Simulation summary

Task: estimate the r2SCAN result for Ga3 In1 P2 Sb2 (space group Cmm2) (uniaxially strained by +3% along [100], zero transverse strain).
Answer: ⟨d_NN⟩ 2.516 angstrom, shortest Sb–neighbor distance in the first coordination shell 2.627 angstrom and longest Sb–neighbour distance in the first coordination sphere 2.767 angstrom

Task: estimate the r2SCAN result for MgCdRh8Zn4Si2 (space group I4/mmm) (+4.5% shear strain between [001] and [100]).
Answer: ⟨d_NN⟩ 2.524 angstrom, shortest Rh–neighbor distance in the first coordination shell 2.485 angstrom and longest Rh–neighbour distance in the first coordination sphere 3.013 angstrom